Crystal & Symmetry & Case & Theory & Remark & ΔE_f [eV] \\
\hline
B2 NiGa & - & neutral Ni monovacancy, 32-atom supercell, Ga-rich conditions & BLYP & doubtful: it includes the strain energy of another functional's geometry & -0.5 \\
Eu2GaAl3 & R-3m & neutral Ga-on-Al antisite, 24-atom cell, from the pure elements & PET-OMat-S (machine-learned potential) & - & -0.2 \\